{"formula": "CW", "sg": "P-6m2", "case": "WC-type, equibiaxial tensile strain in the (0001) plane, relaxed along the plane normal", "xc": "DFT (r2SCAN)", "mean in-plane true stress σ∥ (biaxial ε = 12%) [GPa]": 64.4, "mean in-plane true stress σ∥ (biaxial ε = 14%) [GPa]": 68.5}